formula  case  functional  remark  Bader charge of the reacting Hf atom in the activated complex [e]  Bader charge of the reacting F atom in the activated complex [e]  Bader charge of the reacting Al atom in the activated complex [e]  Bader charge of the reacting Cl atom in the activated complex [e]
fluorinated monoclinic HfO2(-111), with 18.3 F per nm²  ligand transfer F* + AlCl(CH3)2 → Cl* + AlF(CH3)2, which hands Cl to a top Hf atom (originally bonded to 5 F and 3 O; already with 1 Cl in place of as many F), 1.31 nm² cell  r²SCAN+rVV10  the starting surface has a lower form; the surface is metastable, as it has a lower form  2.75  -0.84  2.44  -0.66